formula & system & functional & remark & log10 of the net rate per site in s⁻¹ at 150 °C, for this reaction in the absence of competing ones & log10 of the net rate per site in s⁻¹ at 250 °C, for this reaction in the absence of competing ones & log10 of the net rate per site in s⁻¹ at 350 °C, for this reaction in the absence of competing ones \\
\hline
methylated amorphous SiO₂ with 2.8 Si-CH₃/nm² and 1.4 OH/nm² (model of SiOCH) & reaction O-H* + RuCpEt(CO)2 → O-RuEt(CO)2* + CpH (RuCpEt(CO)2 = dicarbonyl(cyclopentadienyl)(ethyl)ruthenium) at a full inhibitor layer of bis(dimethylamino)dimethylsilane (bound by SiMe2(NMe2)2 + H* → SiC4H12N* + C2H7N; 0.7 per nm²), at a gas pressure of 10 Pa, in a 1.45 nm² simulation cell & transition-state theory on r²SCAN+rVV10 & not checked against measurements; one patch of a glass that a learned potential made; the slab may have a lower form; with estimated vibrations & -17.6 & -13.6 & -11.0 \\